r2SCAN+rVV10 run on AcOsN3 (space group Pm-3m) finished: magnetization M = 0.0 μB/atom
HSE06 run on AuTlSe (space group Cmcm, orthorhombic) finished: magnetization M = 0.0 μB/atom